First-principles data

When the (Vac_{Al}–F_{O}) defect complex in α-Al2O3 (space group R-3c) (charge -1, spin 1/2, about C1 symmetry, nucleus: Al with 6 O at 1.85 to 1.97 Å, 4.01 Å from the atom with the most spin) is calculated with HSE06 hybrid DFT, the quadrupole coupling eQVzz/h of ²⁷Al is 2.60 MHz, the field-gradient asymmetry η is 0.73, the net spin on the atom (in its Voronoi cell) is 0.005 electrons, the net s spin on the atom (in its PAW sphere) is 0.001 electrons, the net p spin on the atom (in its PAW sphere) is 0.003 electrons and the net d spin on the atom (in its PAW sphere) is 0.002 electrons.
We ran binary-encounter-Bethe (BEB) theory on Hartree-Fock orbitals with an ωB97M-V threshold on gaseous AlH2(NMe2) (name: (dimethylamido)dihydridoaluminium) (remark: not checked against measurements) and found that its total electron-impact ionization cross section at 10 eV is 0.255 Å², its total electron-impact ionization cross section at 12 eV is 0.665 Å², its total electron-impact ionization cross section at 15 eV is 1.84 Å², its total electron-impact ionization cross section at 20 eV is 4.50 Å², its total electron-impact ionization cross section at 30 eV is 8.26 Å² and its total electron-impact ionization cross section at 50 eV is 11.1 Å².
When an O atom (bonded to 2 In and 1 Ga; 2.81 Å from the defect) at an O vacancy (charge 0; the missing O was bonded to 3 In and 1 Ga; nearest metals In at 1.7 Å, Ga at 1.7 Å, In at 2.6 Å, In at 2.8 Å and In at 3.5 Å) in amorphous In-Ga-Zn oxide (In:Ga:Zn = 3:1:1) is calculated with r2SCAN meta-GGA (remark: such values missed their lab check; a learned potential made the glass; the sign means little, as η is near 1), the quadrupole coupling C_Q of ¹⁷O is 4.61 MHz and the field-gradient asymmetry η is 0.96.
When Mg-doped wurtzite ZnO with Mg on 41.7% of cation sites (0 GPa, Zn28Mg20O48 quasirandom supercell, single configuration, one polar domain) is calculated with DFT-LDA (remark: the same calculation in r2SCAN+rVV10 missed its lab check), the piezoelectric constant d33 is 16.0 pm/V, the piezoelectric constant d31 is -7.3 pm/V, the piezoelectric constant d15 is -11.3 pm/V and the piezoelectric constant d33,f of a clamped film (along c) is 7.62 pm/V.